Computed values

compound, space group, case, functional, remark, result
"heavily beryllium-doped SiGe (F-43m, 1.5×10²¹ dopant atoms/cm³ on 6.25% of the silicon sites)", -, "ordered-alloy model without spin-orbit coupling, periodic arrangement of neutral dopant atoms, undoped bulk r2SCAN cell dimensions", r2SCAN, not checked against measurements; the Fermi level is uncertain, E_VBM − EF 0.705 eV; EC − EF 1.366 eV
monoclinic hafnium oxide, "P2_1/c, no. 14", "Ti substitutional on Hf paired with a Mg substitutional on Hf, charge -1, spin 1/2, about C1 symmetry, nucleus: Hf with 7 O at 2.05 to 2.23 Å, 2.23 Å from the atom with the most spin", PBEsol on HSE06 geometries, this charge is never the stable one, spin-up minus spin-down electron count in the atom's Voronoi cell -0.010 electrons
orthorhombic disilicon dinitride oxide (Si2N2O), "Cmc2_1, no. 36", "O-on-N antisite paired with an Al substitutional on Si, charge -1, spin 1/2, about C1 symmetry, nucleus: N with 3 Si at 1.73 to 1.74 Å, 2.73 Å from the atom with the most spin", r²SCAN on HSE06 geometries, this charge is never the stable one; in a test radical the isotropic part was over 25% off the all-electron value, ¹⁴N isotropic hyperfine coupling constant 9.14 MHz; nitrogen-14 anisotropic hyperfine parameter (A∥ − a)/2 2.34 MHz
diamond cubic Si, Fd-3m, "Pt on Si's site next to Sn on Si's site, charge -1, spin 1/2, about C1 symmetry, nucleus: Si with 1 Pt at 2.31 Å and 3 Si at 2.32 to 2.38 Å, 2.31 Å from the atom with the most spin", HSE06, "sensitive to the k-mesh; rough, as it's sensitive to the k-mesh; the isotropic part lacks core polarization", isotropic hyperfine interaction with the ²⁹Si nucleus -80.6 MHz; axial component b of the ²⁹Si hyperfine tensor (A∥ = a + 2b) -14.7 MHz
cassiterite (tin dioxide), -, "Sn vacancy, overall spin moment 1 μB when the defect charge is -1, 2 μB when it is -2, metastable arrangement when it is -1", HISS, may be a broken-symmetry spin state; one charge is never the lowest (negative U), "offset ΔQ of the potential energy curve minima for charge states -1 and -2 2.90 amu^½ Å; max. atomic displacement, -1/-2 0.16 Å"
amorphous 3:1:1 indium-gallium-zinc oxide, -, "O atom (bonded to 1 In and 2 Ga; 2.30 Å from the defect) at interstitial H (charge -1; as a hydroxyl; nearest metals Ga at 2.4 Å, In at 2.5 Å, In at 2.6 Å, Ga at 2.9 Å and In at 3.1 Å)", r2SCAN, "such values missed their lab check; a learned potential made the glass; it may ionize in a larger cell; metals trap two of the electrons, and in HSE06 such forms are almost never as stable as charge +1; includes a lasting rearrangement of the glass", ¹⁷O QCC (C_Q) 6.24 MHz; asymmetry ηQ of the quadrupole coupling tensor 0.52
amorphous SiO2 surface model (OH coverage = 4.1 nm⁻²), -, "band of the Si-O stretch of OH bonded to Si (mixed with the bend of OH bonded to Si; the highest in wavenumber of 3 such; one mode per cell) at the reacting site after the step O-H* + HfCl4 → O-HfCl3* + HCl, 1.5 nm² supercell", PBEsol, "not checked against measurements; one small patch, and a learned potential made the glass; the product may have lower forms", IIR per cell (E ⊥ surface) 32 km/mol
Mg impurity at the bcc W Σ9 (114)[1-10] symmetric tilt GB, -, "substitutional solute on the W site, 1.17 atoms nm⁻²", LAK + Landauer transport, the same calculation in r2SCAN missed its lab check on pure metals' clean boundaries; may not be converged, RA_doped − RA_clean 0.090 fΩ m²; RA 1.64 fΩ m²; average electron reflection coefficient 55.6 %; Landauer conductance divided by cross-sectional area 0.3400 ×10¹⁵ S/m²
CH3OH* dissociation to CH3O* + H* on the HfN(100) surface exposing both Hf and N, -, -, harmonic transition-state theory on RPBE//rev-vdW-DF2, -, "log10(kf/s⁻¹) at 200 °C 10.0; log10(kf/s⁻¹) at 300 °C 10.5; log10(kf/s⁻¹) at 400 °C 10.8; common logarithm of the rate constant of the back reaction in s⁻¹ per site, at 300 °C and unit coverages -5.6; base-10 logarithm of the reactive sticking coefficient at 300 °C -3.4"
complex of added fluorine and a trivalent carbon center (back-bonded to three Si) near the interface in SiO2-covered 4H-SiC(11-20), -, distance 0.9 Å from interface 2 into 4H-SiC, HSE06, "one site in one model; the site was built around H, so may be tight; a lower structure may be missing; not checked against measurements", "passivation reaction energy Er w.r.t. F2 molecules, with the Fermi energy at the centre of the 4H-SiC band gap (negative values exothermic) -2.26 eV; passivation ΔE (exothermic negative) for reaction with HF giving off 1/2 H2, Fermi level at gap center of 4H-SiC 0.64 eV"
unmodified ruthenium (0001), -, "ordered monolayer of the phosphonic acid C18H39O3P (R-PO(OH)2 → RPO3H* + ½ H2, R = octadecyl), 4.54 × 10¹⁴ molecules/cm², 2 per cell", rev-vdW-DF2, this kind of calculation missed its lab check; such changes were mostly too negative, work function difference (coated minus uncoated) -2.70 eV
cubic carbon (C), "Fd-3m, no. 227", "Be on a lattice site paired with Al on a lattice site, charge 0, spin 1/2, about Cs symmetry, nucleus: C with 3 C at 1.51 to 1.58 Å, 1 Be at 1.64 Å and 1 Al at 2.17 Å, 4.11 Å from the atom with the most spin", HSE06, -, A(¹³C) principal value (smallest in magnitude) 4.99 MHz; middle principal component of the carbon-13 HFC tensor (ordered by magnitude) 5.28 MHz; principal ¹³C hyperfine coupling constant of largest magnitude 17.5 MHz; core contribution to A_iso(¹³C) -4.63 MHz